Simulation summary

## amorphous-phase InGaZnO4, Ga atom (bonded to 5 O; 3.39 Å from the defect) at an O vacancy holding two H (charge 0; as two H on metals; the missing O was bonded to 1 In, 1 Ga and 1 Zn; nearest metals Ga at 1.9 Å, Zn at 2.3 Å, In at 2.5 Å, Ga at 2.8 Å and Ga at 3.1 Å)
LAK on r2SCAN geometries results
remark: such values missed their lab check; a learned potential made the glass; includes a lasting rearrangement of the glass
⁷¹Ga quadrupole coupling C_Q (eQV_zz/h): -18.2 MHz

## amorphous oxide with a metal composition of In:Ga:Zn = 1:2:1, Ga atom (bonded to 5 O at 1.89 to 2.02 Å), defect-free, quenched sample 1
HSE06 on r2SCAN geometries results
remark: such values missed their lab check; a learned potential made the glass
⁷¹Ga quadrupole coupling C_Q (eQV_zz/h): 15.2 MHz

## amorphous oxide with a metal composition of In:Ga:Zn = 2:1:1, Ga atom (bonded to 4 O; 3.19 Å from the defect) at interstitial H (charge -1; as a hydroxyl; nearest metals In at 2.5 Å, Zn at 2.5 Å, In at 2.6 Å, In at 2.6 Å and Zn at 2.7 Å)
r²SCAN results
remark: such values missed their lab check; a learned potential made the glass; metals trap two of the electrons, and in HSE06 such forms are almost never as stable as charge +1; the sign means little, as η is near 1
⁷¹Ga quadrupole coupling C_Q (eQV_zz/h): 6.1 MHz
electric field gradient asymmetry parameter: 0.95

## amorphous-phase Ga2O3, Ga atom (bonded to 6 O at 1.90 to 2.14 Å), defect-free, quenched sample 4
r2SCAN with semicore states results
remark: such values missed their lab check; a learned potential made the glass
⁷¹Ga quadrupole coupling C_Q (eQV_zz/h): -16.4 MHz

## amorphous indium-gallium oxide (1:2 In:Ga), Ga atom (bonded to 5 O; 3.60 Å from the defect) at an O vacancy holding two H (charge +2; as one H on metal and a hydroxyl; the missing O was bonded to 4 Ga; nearest metals Ga at 1.8 Å, Ga at 2.0 Å, Ga at 2.2 Å, Ga at 2.2 Å and Ga at 3.3 Å)
LAK on r2SCAN geometries results
remark: such values missed their lab check; a learned potential made the glass
⁷¹Ga quadrupole coupling C_Q (eQV_zz/h): -23.1 MHz

## amorphous oxide with a metal composition of In:Ga:Zn = 1:3:6, Ga atom (bonded to 4 O; 2.59 Å from the defect) at interstitial H (charge -1; as H on metal; nearest metals Zn at 1.7 Å, Zn at 1.7 Å, Ga at 2.6 Å, Zn at 2.7 Å and Ga at 3.0 Å)
r²SCAN results
remark: such values missed their lab check; a learned potential made the glass; usually not the lowest form at this charge
⁷¹Ga quadrupole coupling C_Q (eQV_zz/h): 19.6 MHz
electric field gradient asymmetry parameter: 0.89

## amorphous oxide with a metal composition of In:Ga:Zn = 1:3:2, Ga atom (bonded to 4 O; to 5 O without the defect; 2.17 Å from the defect) at an O vacancy (charge +2; the missing O was bonded to 1 In and 3 Ga; nearest metals Ga at 2.2 Å, In at 2.3 Å, Ga at 2.5 Å, Ga at 2.6 Å and Ga at 3.0 Å)
r²SCAN results
remark: such values missed their lab check; a learned potential made the glass
⁷¹Ga quadrupole coupling C_Q (eQV_zz/h): -13.6 MHz
electric field gradient asymmetry parameter: 0.56

## amorphous oxide with a metal composition of In:Ga:Zn = 1:4:1, Ga atom (bonded to 4 O; 3.65 Å from the defect) at interstitial H (charge -1; as H on metal; nearest metals Ga at 1.6 Å, Zn at 2.5 Å, Ga at 2.7 Å, In at 2.9 Å and In at 3.3 Å)
r²SCAN results
remark: such values missed their lab check; a learned potential made the glass; usually not the lowest form at this charge; the sign means little, as η is near 1
⁷¹Ga quadrupole coupling C_Q (eQV_zz/h): 7.0 MHz
electric field gradient asymmetry parameter: 1

## amorphous oxide with a metal composition of In:Ga:Zn = 3:1:1, Ga atom (with a share of the trapped electrons; neighbours O at 1.86, 1.89 and 1.94 Å; nearest metal In at 2.71 Å; 1.7 Å from the defect) at an O vacancy (charge 0; the missing O was bonded to 3 In and 1 Ga; nearest metals In at 1.7 Å, Ga at 1.7 Å, In at 2.6 Å, In at 2.8 Å and In at 3.5 Å)
r²SCAN results
remark: such values missed their lab check; a learned potential made the glass
⁷¹Ga quadrupole coupling C_Q (eQV_zz/h): 15.1 MHz
electric field gradient asymmetry parameter: 0.59

## amorphous gallium-zinc oxide (5:1 Ga:Zn), Ga atom (bonded to 4 O; 3.83 Å from the defect) at an O vacancy holding one H (charge -1; as H on metal; the missing O was bonded to 2 Ga and 1 Zn; nearest metals Ga at 1.2 Å, Ga at 1.8 Å, Zn at 2.5 Å, Ga at 3.3 Å and Ga at 3.3 Å)
LAK on r2SCAN geometries results
remark: such values missed their lab check; a learned potential made the glass; metals trap two of the electrons, and in HSE06 such forms are almost never as stable as charge +1
⁷¹Ga quadrupole coupling C_Q (eQV_zz/h): 16.5 MHz

## amorphous indium-gallium oxide (1:1 In:Ga), Ga atom (bonded to 4 O; 2.74 Å from the defect) at interstitial H (charge +1; as a hydroxyl; nearest metals Ga at 2.5 Å, Ga at 2.7 Å, In at 2.7 Å, In at 2.7 Å and Ga at 2.8 Å)
r²SCAN results
remark: such values missed their lab check; a learned potential made the glass
⁷¹Ga quadrupole coupling C_Q (eQV_zz/h): 30.5 MHz
electric field gradient asymmetry parameter: 0.27

## amorphous indium-gallium oxide (1:5 In:Ga), Ga atom (bonded to 6 O at 1.88 to 2.15 Å), defect-free, quenched sample 1
HSE06 on r2SCAN geometries results
remark: such values missed their lab check; a learned potential made the glass
⁷¹Ga quadrupole coupling C_Q (eQV_zz/h): 12.0 MHz